DFT results

Calculations on AgZn2InTe4 in I-4 with r2SCAN+rVV10 yield a density of 5.84 g/cm³, an energy above competing phases of 7 meV/atom and a cohesive energy of 2.80 eV/atom.
With a learned potential, Reuss's bound at 300 K, on a structure that the potential relaxed and DFT didn't, we obtain for Cu2AlS3 in Cc a Reuss bulk modulus at 300 K by a learned potential of 82.9 GPa.
Calculations on LiSrSb in Pnma with HSE06 yield a birefringence at 193 nm on HSE06's bands of 0.256 and a refractive index at 193 nm on HSE06's bands of 1.22.
Calculations on BiScO4 in I4_1md with r2SCAN yield a volume of 13 Å³/atom.
With HSE06, without spin-orbit coupling, we obtain for Dy3GaS6 in Cmc2_1 (remark: 4f levels left out) a computed band gap in the photodiode of 3.01 eV.
Calculations on Cr3Ge in Pm-3n with r2SCAN yield a density of 7.42 g/cm³, an energy above competing phases of 39 meV/atom, a cohesive energy of 3.54 eV/atom and a states at Fermi level of 0.61 per eV per atom. When Cr3Ge (Pm-3n) is measured, the density is 7.28 g/cm³ (cubic).
With r2SCAN, we obtain for the (10-1) surface of Sr2MgUO6 in P21/c a surface energy of 1.1 J/m2.
Calculations on La3TlO in Pm-3m with r2SCAN yield a volume of 26 Å³/atom.
Calculations on AgAl8 in P-3m1 (spin-orbit: if heavy) with r2SCAN yield a logarithmic mean energy of the phonons that couple of 25.6 meV and a product of λ and the phonons' mean square energy in r2SCAN, with any correction for spin-orbit coupling of 290 meV².
With r2SCAN+DMFT at 600 K with a fixed double counting, paramagnetic, from the conductivity under 0.5 eV, we obtain for MnFe4 in Fmmm a plasma energy of the conductivity under 0.5 eV by DMFT of 5.24 eV.
With r2SCAN+rVV10, we obtain for the (10-14) surface of Sm-type Tb a work function of 3.3 eV. In experiments on Tb (P63/mmc), the work function is 3 eV (photoemission).
With HSE06, we obtain for Hg2ZnSe3 in Imm2 a computed least direct gap of 0.51 eV and a computed band gap with spin-orbit coupling of 0.41 eV.